Computed values

At the PBEsol level, tetragonal Pd₂MgY₂ in P4/mbm, tetragonal (wavelength: 633, thickness: 10) shows a b* of 3, a metric chroma (C*) of 4, a solar-weighted absorptance of a planar surface of 38 %, a daylight transmittance at a film thickness of 10 nm of 34 %, a spectral width of the hyperbolic region of 0.00 eV and a difference in reflectivity between polarization directions at a wavelength of 633 nm of 10 points. At the PBEsol level, CaNH in R3m shows a ρ_calc of 2.78 g/cc. According to r2SCAN, tetragonal BePH in P4/nmm, tetragonal (remark: without LO-TO splitting) has a top zone-centre optical mode of 2462 cm^-1. At the r2SCAN level, anti-CdI2-type Ta₂C shows a ρ_calc of 14.99 g/cc, a decomposition energy ΔEd (compound minus competing phases) of -109 meV/atom, a cohesive energy of the solid of 8.54 eV per atom and a N(EF) of 0.21 per eV per atom. When it is measured, the density is 14.9 g/cm³ (X-ray density). When Ta2C (hexagonal) is measured, the cohesive energy is 8.58 eV per atom (atomization energy from thermochemical data at 298 K). At the r²SCAN+D4 level, monoclinic MoZrO₂Cl₄ in C2/m, monoclinic shows a magnetic moment of 0.00 μ_B/atom. At the r²SCAN+rVV10, averaged at 300 K level, monoclinic Pb₂GeS₄ in C2/c, monoclinic shows an average hole effective mass of 0.36 m_0. At the r²SCAN+rVV10 level, monoclinic Zn₃Te₄ in C2, monoclinic shows an atomic volume of 29.3 Å³ per atom. According to r2SCAN, hexagonal AuSrGe in P-6m2, hexagonal has an intrinsic (phonon-limited) resistivity along the easy transport direction at 300 K of 24.29 μΩ·cm. According to r²SCAN+U, Li2BiCo3O8 in R-3m has a κC/(κP + κC) at T = 300 K (r2SCAN+U phonon BTE) of 1 %, a lattice thermal conductivity along the least conductive direction at 300 K (BTE, r2SCAN+U) of 23.94 W m-1 K-1, a lattice thermal conductivity anisotropy κ_max/κ_min at 300 K (r2SCAN+U, BTE) of 1.06, a mean relative phonon linewidth at 300 K (r2SCAN+U) of 0.7 %, a relative weight of four-phonon processes in the scattering of heat-conducting phonons at 300 K (r2SCAN+U Boltzmann transport) of 4 % and a largest eigenvalue of κ_lat (r2SCAN+U, phonon BTE, T = 300 K) of 25.28 W m-1 K-1. At the r2SCAN level, La2Ag2Ti3O10 in I4/mmm shows a magnetic moment of 0.00 μ_B/atom. According to HSE06, tetragonal TaErO₄ in I4₁/amd, tetragonal (remark: 4f levels left out) has a calculated minimum vertical gap between the valence and conduction bands of 6.05 eV. At the r2SCAN level, LiIrIn2 in Fm-3m shows a ΔEf of -0.41 eV per atom. According to HSE06, VReO6 in C2 has a calculated minimum vertical gap between the valence and conduction bands of 3.27 eV and a ρ_calc of 5.21 g/cc. At the HSE06 level, LiBeVO4 in Cmcm shows a calculated VBM–CBM gap of 4.52 eV. According to r²SCAN+rVV10, orthorhombic Al₂Ga₂SbAs₃ in Fmm2, orthorhombic has a ΔEf of -0.42 eV per atom. At the HSE06 level, rhombohedral ScPb₂SbO₆ in R3, rhombohedral shows an atomic volume of 19.1 Å³ per atom.